Crystal; Symmetry; System; Method; Remark; Result; observed
3C-SiC; F-43m; +2% biaxial strain in the (111) plane; GGA-PBEsol; -; "hole conductivity effective mass (directional harmonic mean) 0.508 m₀; ΔE vs. the undeformed cell 14.27 meV atom⁻¹; average in-plane stress (σ_xx + σ_yy)/2 (tensile > 0) 10.91 GPa"; unstrained SiC (3C, F-43m): hole mass = 0.45 m_e
BaNaBiTe3; P21/m; -; PET-MAD-S 1.6 (machine-learned potential); -; volume 35.5 A^3/atom; -
Sr10N4SeS3; P1, #1; -1% biaxial strain in the (010) plane; HSE; -; "lattice constant a 7.349 Å; b 7.456 Å; c 9.370 Å; crystallographic density D_x 4.082 g/cm³; mean nearest-neighbour distance 2.635 Å; minimum first-shell coordination distance d_min of S 2.942 Å"; -
UNiSb2; P4/nmm; -; PET-OMat-S (machine-learned potential); not the ground state; volume 21.6 A^3/atom; -